First-principles data

Task: estimate the HSE06 result for Nb2CSb (space group P63/mmc, No. 194) (on the lattice of Hf2CSb) (remark: without LO-TO splitting).
Answer: maximum zone-center phonon frequency (no LO-TO splitting) 568 cm⁻¹

Task: estimate the HSE06+D3(BJ) result for HfMo3S5Te3 (space group P3m1, No. 156) (remark: without LO-TO splitting).
Answer: maximum zone-center phonon frequency (no LO-TO splitting) 472 cm⁻¹

Q: What does r2SCAN give for IrPtSn4 (space group P4/mmm) (remark: without LO-TO splitting)?
A: The maximum zone-center phonon frequency (no LO-TO splitting) is 189 cm⁻¹.

Q: What does PET-OMat-S (machine-learned potential) give for Bi2O2Se (space group I4/mmm, No. 139) (remark: without LO-TO splitting)?
A: The maximum zone-center phonon frequency (no LO-TO splitting) is 416 cm⁻¹.